[r2SCAN+U and HSE06] NiIn₂GeO₆ [#146]: maximum longitudinal piezoelectric coefficient e33* = 1.76 C m⁻², maximum d33 over all directions = 8.1 pC/N, highest piezoelectric d constant for shear deformation = 6.8 pC/N, magnitude of the hydrostatic piezoelectric coefficient dh = 6.9 pC/N, maximum longitudinal piezoelectric voltage coefficient g33* = 57.7 mV m/N, maximum thickness-mode electromechanical coupling coefficient k_t² = 9.5 %
[r2SCAN+rVV10 and r2SCAN] AgMgInSe₃ [#8]: maximum longitudinal piezoelectric coefficient e33* = 0.29 C m⁻², maximum d33 over all directions = 7.4 pC/N, highest piezoelectric d constant for shear deformation = 12.7 pC/N, magnitude of the hydrostatic piezoelectric coefficient dh = 0.5 pC/N, maximum longitudinal piezoelectric voltage coefficient g33* = 92.1 mV m/N, maximum thickness-mode electromechanical coupling coefficient k_t² = 1.4 %